Computed values

| Crystal | System | Functional | Remark | log10 of the uptake rate ratio of Mo(110) to Si₃N₄ at 250 °C | log10 of the uptake rate ratio of Mo(110) to Si₃N₄ at 400 °C | log10 of the uptake rate ratio of Mo(110) to Si₃N₄ at 550 °C |
|---|---|---|---|---|---|---|
| clean Mo(110) vs. a-Si₃N₄ bearing 4.3 NH₂/nm² and 4.3 NH/nm² | initial uptake of MoO2Br2 after the inhibitor (dimethylamino)trimethylsilane (100 Pa; a layer with a one-molecule gap in each cell wherever it stays), 10 Pa precursor partial pressure | transition-state theory on rev-vdW-DF2//r²SCAN+rVV10 (no better than guessing on published processes) | this method missed its lab check on sticking probabilities; first steps on ideal surfaces, not a film's selectivity; one patch of a glass that a learned potential made; the slab has a lower form; this approach missed its lab check on selectivity; uptake on Mo(110) may be too high | 0.0 | 0.1 | 0.3 |